Computed values

Task: estimate the hybrid DFT (HSE06) result for K6Pb2O5 in P-1.
Answer: theoretical Eg^dir 3.09 eV and theoretical band gap with SOC 3.09 eV

Q: What does DFT (r2SCAN) give for MgTa₂N₃ in P6₃/mcm?
A: The theoretical density is 11.61 g cm⁻³, the energy relative to competing phases is -65 meV/atom, the E_coh is 6.72 eV/atom and the total DOS at the Fermi energy is 0.00 per eV per atom.

Q: What does r²SCAN+rVV10 give for Sc₃Rh₅B₂ in P4/mbm?
A: The surface energy of the most stable facet and termination is 2.43 J/m2.

Task: estimate the RPBE result for the (10-14) face of ordered Hf₀.₅Ti₀.₅N in R-3m.
Answer: adsorption energy of CO calculated with the RPBE functional -0.688 eV